Simulation summary

compound & system & method & remark & isotropic ⁶⁹Ga hyperfine coupling a [MHz] & axial ⁶⁹Ga hyperfine coupling b (A∥ = a + 2b) [MHz] \\
\hline
wurtzite gallium mononitride & Cd_Ga–In_Ga complex, charge 0, spin 1/2, about Cs symmetry, nucleus: Ga with 4 N at 1.89 to 1.95 Å, 3.91 Å from the atom with the most spin, mean of 2 alike & DD-PBE0 on HSE06 geometries & the isotropic part lacks core polarization & -27.2 & -0.58 \\